First-principles data

Calculations on the Al_{La}-N_{O} associate in A-lanthana (charge +4, at a 4-fold site of O, C1 symmetry) with RPBE at r2SCAN's lattice yield an average distance between the defect N atom and 2 neighboring O atoms of 1.365 Å and an average distance between the defect Al atom and 3 neighboring O atoms of 1.777 Å.

With PBEsol at r2SCAN's lattice, we obtain for the N_{O}-Sc_{Hf} associate in hafnia (No. 29) (charge +3, at a 3-fold site of O, C1 symmetry) an average distance between the defect N atom and 2 neighboring O atoms of 1.360 Å.